cobalt tin oxide (CoSn2O5) in Cmcm, orthorhombic, (110) face, top layer 2 O, then O
functional: r2SCAN+U
outer atoms move out from slab middle (O): -0.03 Å

strontium aluminum germanide (SrAl2Ge2) in P-3m1, trigonal, (10-11) face, top layer Al, then Ge
functional: r²SCAN
outer atoms move out from slab middle (Al): -0.39 Å

barium titanium oxide (BaTi2O5) in C2/m, monoclinic, (001) face, top layer a half-occupied layer of Ba, then O
functional: r²SCAN
outer atoms move out from slab middle (Ba): -0.24 Å

intermetallic Zr4RhIr (110) in I422, tetragonal, top layer a half-occupied layer of Zr, then Zr
functional: r²SCAN
outer atoms move out from slab middle (Zr): -0.35 Å

Y10Sn3Sb3 in P-62m, (10-11) surface, ending in half a plane of YSn over Y
functional: r²SCAN
outer atoms move out from slab middle (Sn): -0.01 Å
outer atoms move out from slab middle (Y): -0.38 Å

Cs2PdI2Br4 (112) in I4/mmm, tetragonal, top layer Br, then I
functional: r2SCAN+rVV10
outer atoms move out from slab middle (Br): 0.00 Å

SrCoF5 in C2/c, (11-2) surface, ending in F over F, F and Sr
functional: r2SCAN+U
outer atoms move out from slab middle (F): -0.10 Å

hafnium telluride (HfTe4) in P4/mcc, tetragonal, (101) face, top layer Te, then Te and Hf
functional: r2SCAN+rVV10
outer atoms move out from slab middle (Te): 1.09 Å

cubic RbCdF3 (100) in Pm-3m, cubic, top layer a half-occupied layer of RbF, then CdF2
functional: r²SCAN
outer atoms move out from slab middle (Rb): -0.21 Å
outer atoms move out from slab middle (F): -0.05 Å

tantalum molybdenum boride (TaMo2B2) in P4/mbm, tetragonal, (201) face, top layer B, then Mo
functional: r²SCAN
outer atoms move out from slab middle (B): -0.14 Å

yttrium magnesium hafnium oxide (Y2MgHfO6) in P21/c, monoclinic, (10-1) face, top layer 2 O, then O
functional: r²SCAN
outer atoms move out from slab middle (O): -0.22 Å

B2S3 in P21/c, (102) surface, ending in B2S3 over B2S3
functional: r2SCAN+rVV10
outer atoms move out from slab middle (S): 0.03 Å
outer atoms move out from slab middle (B): 0.02 Å

PdP2O6 (210) in Pmna, orthorhombic, top layer a half-occupied layer of O, then PO
functional: r²SCAN
outer atoms move out from slab middle (O): -0.05 Å

RbZn4(BO3)3 in P2/c, (101) surface, ending in 2 O over Zn and B
functional: r²SCAN
outer atoms move out from slab middle (O): -0.18 Å

barium zinc sulfide (Ba2ZnS3) in Pnma, orthorhombic, (101) face, top layer Ba, then 2 S and BaS
functional: r2SCAN+rVV10
outer atoms move out from slab middle (Ba): -0.36 Å

intermetallic TaSn2 (010) in Fddd, orthorhombic, top layer Sn, then Ta2Sn2
functional: r²SCAN
outer atoms move out from slab middle (Sn): -0.20 Å